Simulation summary

crystal & system & functional & normal component of stress at 0% extension [GPa] & normal component of stress at 3% extension [GPa] & normal component of stress at 6% extension [GPa] & normal component of stress at 9% extension [GPa] & normal component of stress at 12% extension [GPa] & normal component of stress at 15% extension [GPa] \\
\hline
fcc Cu Σ5 (210)[001] symmetric tilt GB with C on an interstitial site & one C atom per 0.14 nm² of boundary, pulled along its normal at 0 K with the lateral lattice held, 30-site bicrystal 3.6 Å across at its narrowest with boundaries 12 Å apart, strain counted from the clean bicrystal's length, tension positive & GGA-PBEsol & -2.4 & 4.4 & 9.9 & 14.0 & 17.0 & 19.2 \\